Be2H4BNO3F2 (#146), Ge_B, 1 in 4 by SevenNet-l3i5+D3(BJ) (machine-learned potential) → substitutional energy 4.0 eV
Na3Ca2TaO6 (#70), Cl_O (site 1 of 2), 1 in 12 by r2SCAN meta-GGA (remark: doubtful: differences from other cells or methods may come from unequal k-meshes, smearings or other settings) → largest local spin magnetic moment μ_spin 0.423 μ_B
Y4SnPTe2 (#10), V_P⁰, 32-atom cell by HSE06 hybrid DFT → electronic density of states near the Fermi level (within about 0.4 eV) 0.291 states/eV per atom
LuZrCoNiAl (#25) by MACE-MPA-0 (machine-learned potential) → volume per atom 17 Å3/atom
BaLaAlS4 (#11), Sn_Al, 1 in 4 by RS-DDH → theoretical largest energy gap near the Fermi level 1.657 eV, theoretical highest occupied to lowest unoccupied eigenvalue gap 1.034 eV, total spin moment m_s of the cell 1 μ_B, largest local spin magnetic moment μ_spin 0.191 μ_B
Rh3In4(0001) slab (#166), 14.5 Å film by PET-OMat-S (machine-learned potential) → surface energy per unit area 0.8 J/m^2
MgYAl, slab model of the (10-10) surface, about 9 Å thick by DFT (PBEsol) → a 5.027 Å, lattice parameter b 6.122 Å, average distance from each atom to its closest neighbor 2.949 Å, thickness t measured between outermost atomic centres 7.390 Å
Ge3Si11C2 (P1), P substituting for C (next to 4 Si), 1 in 4 by BEEF-vdW → electronic density of states near the Fermi level (within about 0.4 eV) 0.129 states/eV per atom
Pd6AgSb (#123) by r2SCAN meta-GGA → a 5.593 Å, lattice parameter c 4.044 Å
Y4Os2Ni2SiGe7 (#8) by HSEsol → electronic density of states near the Fermi level (within about 0.4 eV) 0.384 states/eV per atom
VIr2Zn (#123), Ga_Zn, 1 in 8 by r2SCAN meta-GGA → a 2.818 Å, lattice parameter c 6.892 Å, average distance from the dopant site to its 12 nearest neighbors 2.724 Å, volume change per atom 0.065 %
KZrSe2F (#11), S_Se (5-fold site), 1 in 16 by HSE06 hybrid DFT → theoretical largest energy gap near the Fermi level 1.992 eV, theoretical highest occupied to lowest unoccupied eigenvalue gap 1.992 eV
TiPt2Cu (#123) by BLYP → electronic density of states near the Fermi level (within about 0.4 eV) 0.483 states/eV per atom
lutetium vanadate (#13) by DFT (PBEsol) → shortest nearest-neighbor distance 1.711 Å
LaFe2Si (#160), V_Si⁰, 32-atom cell by r2SCAN meta-GGA → electronic density of states near the Fermi level (within about 0.4 eV) 0.721 states/eV per atom, DOS spin polarization near E_F -28.23 %, largest local spin magnetic moment μ_spin 2.551 μ_B
Hg2ZnCd3S2Se4 (P1) by DFT (PBEsol) (remark: doubtful: it relaxed to a cell whose proportions differ from the given one's by over 8%) → incompressibility 57 GPa